First-principles data

amorphous InGaZnO4 (cooled at 270 K/ps), O atom (bonded to 3 In; 2.89 Å from the defect) at interstitial H (charge +1; as a hydroxyl; nearest metals Ga at 2.4 Å, Ga at 2.6 Å, In at 2.7 Å, In at 2.8 Å and Ga at 2.9 Å) by HSE06 on r2SCAN geometries (remark: such values missed their lab check; a learned potential made the glass) → quadrupole coupling C_Q of ¹⁷O 4.66 MHz